When MnTe (P63/mmc) (+1% biaxial strain in the (0001) plane) is calculated with AM05 (remark: doubtful), the density of states within about 0.2 eV of the Fermi level is 0.376 states/eV per atom.
When CdSnAl4O8 (C2/m) (on the lattice of MgSnAl4O8) is calculated with GGA-PBEsol, the mean distance to the nearest neighbour is 1.875 Å and the mean distance from the Cd site to its 6 nearest neighbours is 2.213 Å.
When YGaO3 (P63/mmc) (at 3 GPa) is calculated with GGA-PBEsol, the volume is 12.1 Å³ per atom.
We ran MACE-MPA-0 (machine-learned potential) on PtSe (P4₂/mmc) and found that its lowest optical phonon at the zone centre (negative if imaginary) is 79.46 cm⁻¹.